Simulation summary

At the r2SCAN+D3(BJ) level, a neutral In vacancy (next to 1 As and 3 Sb) in In5P2AsSb2 (Cm) (30-atom cell, from the pure elements) (remark: doubtful: it includes the strain energy of another functional's geometry) shows an E_f of 2.33 eV.
At the GGA-PBEsol level, the point defect V_Ba× (site 2 of 2) in Ba₃P₄ (Cc) (28-atom host supercell, P-rich regime) (remark: doubtful: it includes the strain energy of another functional's geometry) shows an E_f of 1.92 eV.